First-principles data

Crystal; System; Theory; Remark; Result
W in place of one Ni atom 0.1 Å below the Ni/Si-terminated NiSi(010) surface; axes b < a < c; r2SCAN+rVV10 on rescaled rev-vdW-DF2 geometries; the same calculation in rev-vdW-DF2 missed its lab check on pure metals; "substitution energy (W taken from solid W, Ni returned to ferromagnetic solid Ni) 2.08 eV; segregation energy (from the like site 5.0 Å deep, negative if this site is favored) -0.25 eV"
Cu in place of one Si atom 2.7 Å below the Si-terminated hexagonal MoSi2(10-11) surface; -; rev-vdW-DF2; this method missed its lab check on pure metals; "substitution energy (Cu taken from solid Cu, Si returned to solid Si) 0.98 eV; segregation energy (from the like site 4.5 Å deep, negative if this site is favored) -0.11 eV"
carbon substituted for one ruthenium atom 4.2 Å beneath the CsCl-type RuSi(110) surface terminated by both ruthenium and silicon; off-site relaxation of C; r2SCAN+rVV10 on rescaled rev-vdW-DF2 geometries; the same calculation in rev-vdW-DF2 missed its lab check on pure metals; substitution energy (C taken from gaseous CH4 minus 2 H2, Ru returned to solid Ru) 5.53 eV
single Cu-for-Al substitution in the surface plane of RhAl(110) with mixed Al/Rh termination; -; BEEF-vdW on rescaled rev-vdW-DF2 geometries; the same calculation in rev-vdW-DF2 missed its lab check on pure metals; "substitution energy (Cu taken from solid Cu, Al returned to solid Al) 1.69 eV; segregation energy (from the like site 4.3 Å deep, negative if this site is favored) -0.06 eV"
substitutional As at a lattice site 2.2 Å below the stepped Ir(211) surface; -; BEEF-vdW on rescaled rev-vdW-DF2 geometries; the same calculation in rev-vdW-DF2 missed its lab check on pure metals; "substitution energy (As taken from gaseous AsH3 minus 3/2 H2, Ir returned to solid Ir) 0.30 eV; segregation energy (from the like site 4.6 Å deep, negative if this site is favored) -0.49 eV"
one Ta-for-Al substitution 4.0 Å deep in Al₃Ti(110) with Al termination; -; r2SCAN+rVV10 on rescaled rev-vdW-DF2 geometries; the same calculation in rev-vdW-DF2 missed its lab check on pure metals; substitution energy (Ta taken from solid Ta, Al returned to solid Al) 0.62 eV
one Ru-for-Si substitution 2.7 Å deep in IrSi(011) with Si termination; axes chosen so that b < a < c; r2SCAN+rVV10 on rescaled rev-vdW-DF2 geometries; "the same calculation in rev-vdW-DF2 missed its lab check on pure metals; a whole plane shifted sideways, so it may depend on the slab's size"; substitution energy (Ru taken from solid Ru, Si returned to solid Si) 3.66 eV
substitutional Hf at a site 4.3 Å below the Rh(111) surface; -; RPBE on rescaled rev-vdW-DF2 geometries; the same calculation in rev-vdW-DF2 missed its lab check on pure metals; substitution energy (Hf taken from solid Hf, Rh returned to solid Rh) -2.36 eV
Sb in place of one Ru atom in the top plane of the Ru(0001) surface; -; RPBE on rescaled rev-vdW-DF2 geometries; the same calculation in rev-vdW-DF2 missed its lab check on pure metals; "substitution energy (Sb taken from gaseous SbH3 minus 3/2 H2, Ru returned to solid Ru) -2.65 eV; segregation energy (from the like site 4.2 Å deep, negative if this site is favored) -2.61 eV"
single Ti-for-Al substitution in the surface plane of IrAl(110) with mixed Al/Ir termination; -; RPBE on rescaled rev-vdW-DF2 geometries; the same calculation in rev-vdW-DF2 missed its lab check on pure metals; "substitution energy (Ti taken from solid Ti, Al returned to solid Al) 0.02 eV; segregation energy (from the like site 4.4 Å deep, negative if this site is favored) 0.01 eV"
one As atom filling a single Si vacancy in the top atomic layer of the Si-terminated (101̄2) facet of NbSi₂; -; r2SCAN+rVV10 on rescaled rev-vdW-DF2 geometries; the same calculation in rev-vdW-DF2 missed its lab check on pure metals; "substitution energy (As taken from gaseous AsH3 minus 3/2 H2, Si returned to solid Si) -1.59 eV; segregation energy (from the like site 4.1 Å deep, negative if this site is favored) -1.18 eV"
Al/Sc-terminated Al₃Sc(111) with one Al atom 4.9 Å below the surface replaced by C; off-site relaxation of C; r2SCAN+rVV10 on rescaled rev-vdW-DF2 geometries; the same calculation in rev-vdW-DF2 missed its lab check on pure metals; substitution energy (C taken from gaseous CH4 minus 2 H2, Al returned to solid Al) 3.55 eV
Al in place of one Si atom in the top plane of the Si-terminated C54-TiSi2(111) surface; axes a < b < c; r2SCAN+rVV10 on rescaled rev-vdW-DF2 geometries; "the same calculation in rev-vdW-DF2 missed its lab check on pure metals; the clean surface is partly reconstructed"; "substitution energy (Al taken from solid Al, Si returned to solid Si) 0.32 eV; segregation energy (from the like site 4.4 Å deep, negative if this site is favored) 0.05 eV"
substitutional rhodium on an ruthenium site in a-Ru₃₇Ta₃₇N₂₆; site-averaged; RPBE on r2SCAN geometries; "not checked against measurements; a learned potential made the glass; only 2 sites gave a value"; substitution energy (against bulk Rh and bulk Ru) -0.30 eV
one Nb atom filling a single Si vacancy in the top atomic layer of the Si-terminated (111) facet of CoSi₂; off-site relaxation of Nb; r2SCAN+rVV10 on rescaled rev-vdW-DF2 geometries; "the same calculation in rev-vdW-DF2 missed its lab check on pure metals; the thin clean slab is slightly more stable with its upper planes slid"; "substitution energy (Nb taken from solid Nb, Si returned to solid Si) 0.93 eV; segregation energy (from the like site 6.1 Å deep, negative if this site is favored) 0.31 eV"
one P-for-Si substitution 0.4 Å deep in ZrSi₂(021) with Si termination; axes c < a < b; BEEF-vdW on rescaled rev-vdW-DF2 geometries; the same calculation in rev-vdW-DF2 missed its lab check on pure metals; "substitution energy (P taken from gaseous PH3 minus 3/2 H2, Si returned to solid Si) -1.22 eV; segregation energy (from the like site 5.3 Å deep, negative if this site is favored) -0.80 eV"
Co/Si-terminated CoSi(100) with one Co atom 0.1 Å below the surface replaced by Mo; -; BEEF-vdW on rescaled rev-vdW-DF2 geometries; "the same calculation in rev-vdW-DF2 missed its lab check on pure metals; the clean slab may be magnetic"; substitution energy (Mo taken from solid Mo, Co returned to ferromagnetic solid Co) 1.16 eV
one chlorine atom incorporated in MnP-type RhSi at the silicon lattice site 2.6 Å below the (011) surface terminated by silicon; axes chosen so that b < a < c; rev-vdW-DF2; this method missed its lab check on pure metals; "substitution energy (Cl taken from gaseous HCl minus ½ H2, Si returned to solid Si) 3.93 eV; segregation energy (from the like site 4.2 Å deep, negative if this site is favored) 0.60 eV"
substitutional N at a lattice site 2.3 Å below the stepped Mo(321) surface; off-site relaxation of N; RPBE on rescaled rev-vdW-DF2 geometries; "the same calculation in rev-vdW-DF2 missed its lab check on pure metals; a host atom moved far off its site"; "substitution energy (N taken from gaseous NH3 minus 3/2 H2, Mo returned to solid Mo) 1.63 eV; segregation energy (from the like site 4.0 Å deep, negative if this site is favored) -1.08 eV"
Si-terminated tetragonal WSi₂(112) surface with one Si atom at 4.4 Å depth replaced by In; -; r2SCAN+rVV10 on rescaled rev-vdW-DF2 geometries; the same calculation in rev-vdW-DF2 missed its lab check on pure metals; substitution energy (In taken from gaseous InH3 minus 3/2 H2, Si returned to solid Si) 0.33 eV
Sb in place of one Pd atom in the top plane of the Pd(100) surface; -; r2SCAN+rVV10 on rescaled rev-vdW-DF2 geometries; the same calculation in rev-vdW-DF2 missed its lab check on pure metals; "substitution energy (Sb taken from gaseous SbH3 minus 3/2 H2, Pd returned to solid Pd) -4.13 eV; segregation energy (from the like site 3.9 Å deep, negative if this site is favored) -0.61 eV"
Sb in place of one Ta atom 4.6 Å below the Ta(110) surface; -; rev-vdW-DF2; this method missed its lab check on pure metals; substitution energy (Sb taken from gaseous SbH3 minus 3/2 H2, Ta returned to solid Ta) -1.65 eV
substitutional I at a site 3.6 Å below the Cu(100) surface; -; RPBE on rescaled rev-vdW-DF2 geometries; the same calculation in rev-vdW-DF2 missed its lab check on pure metals; "substitution energy (I taken from gaseous HI minus ½ H2, Cu returned to solid Cu) 2.78 eV; segregation energy (from the like site 5.4 Å deep, negative if this site is favored) 0.10 eV"
one As atom filling a single Si vacancy in the top atomic layer of the Si-terminated (011) facet of PtSi; axes chosen so that b < a < c; rev-vdW-DF2; this method missed its lab check on pure metals; "substitution energy (As taken from gaseous AsH3 minus 3/2 H2, Si returned to solid Si) -1.07 eV; segregation energy (from the like site 5.1 Å deep, negative if this site is favored) -1.40 eV"
O_Ni substitutional defect in the first atomic layer of the Ni-terminated δ-Ni₂Si(100) surface; unit cell with b < a < c, O leaves the site during geometry optimization; BEEF-vdW on rescaled rev-vdW-DF2 geometries; "the same calculation in rev-vdW-DF2 missed its lab check on pure metals; the clean slab may be magnetic"; substitution energy (O taken from gaseous H2O minus H2, Ni returned to ferromagnetic solid Ni) 0.50 eV
TaSi₂(101̄2) slab with one Mg atom substituted at the Ta site 0.8 Å below its Si-terminated surface; -; r2SCAN+rVV10 on rescaled rev-vdW-DF2 geometries; the same calculation in rev-vdW-DF2 missed its lab check on pure metals; "substitution energy (Mg taken from solid Mg, Ta returned to solid Ta) 1.04 eV; segregation energy (from the like site 4.2 Å deep, negative if this site is favored) -2.01 eV"
substitutional copper on an tungsten site in a-Ru₄₆W₂₈N₂₆; site-averaged; PBEsol on r2SCAN geometries; "not checked against measurements; a learned potential made the glass; only 2 sites gave a value"; substitution energy (against bulk Cu and bulk W) 1.52 eV
one Cu-for-Si substitution 4.6 Å deep in NiSi₂(111) with Si termination; -; RPBE on rescaled rev-vdW-DF2 geometries; the same calculation in rev-vdW-DF2 missed its lab check on pure metals; substitution energy (Cu taken from solid Cu, Si returned to solid Si) -0.20 eV
Ti in place of one N atom 0.8 Å below the N-terminated ε-TaN(10-11) surface; Ti relaxes off the site; r2SCAN+rVV10 on rescaled rev-vdW-DF2 geometries; the same calculation in rev-vdW-DF2 missed its lab check on pure metals; substitution energy (Ti taken from solid Ti, N returned to gaseous NH3 minus 3/2 H2) 2.08 eV
As in place of one Mo atom 2.4 Å below the Si-terminated Mo3Si(110) surface; -; r2SCAN+rVV10 on rescaled rev-vdW-DF2 geometries; the same calculation in rev-vdW-DF2 missed its lab check on pure metals; "substitution energy (As taken from gaseous AsH3 minus 3/2 H2, Mo returned to solid Mo) 1.42 eV; segregation energy (from the like site 4.1 Å deep, negative if this site is favored) 0.10 eV"
substitutional Zn at a site 2.2 Å below the Nb(110) surface; -; RPBE on rescaled rev-vdW-DF2 geometries; the same calculation in rev-vdW-DF2 missed its lab check on pure metals; "substitution energy (Zn taken from solid Zn, Nb returned to solid Nb) 0.40 eV; segregation energy (from the like site 4.6 Å deep, negative if this site is favored) 0.35 eV"
one oxygen atom replacing a host atom 3.4 Å beneath the (100) face of ferromagnetic nickel; off-site relaxation of O; r2SCAN+rVV10 on rescaled rev-vdW-DF2 geometries; the same calculation in rev-vdW-DF2 missed its lab check on pure metals; "substitution energy (O taken from gaseous H2O minus H2, Ni returned to ferromagnetic solid Ni) 2.98 eV; segregation energy (from the like site 5.2 Å deep, negative if this site is favored) -0.01 eV"